Ag substituting for Rh at the Σ5 (310)[001] symmetric tilt grain boundary in CsCl-type RhAl, substituting for Rh 2.1 Å from the boundary plane, one solute atom per 0.84 nm² by DFT-r2SCAN (remark: not checked against measurements) -> bulk-to-segregation-site energy difference for the solute, substitutional in bulk RhAl as reference (negative = exothermic segregation) -0.77 eV